| Formula | Symmetry | Case | Theory | Remark | Defect formation energy [eV] |
|---|---|---|---|---|---|
| ordered Hf0.8Zr0.2Se1.6Te0.4 | P3m1 | neutral Hf monovacancy (site 2 of 4), 45-atom cell, from the pure elements | rev-vdW-DF2 | doubtful: it includes the strain energy of another functional's geometry | 4.9 |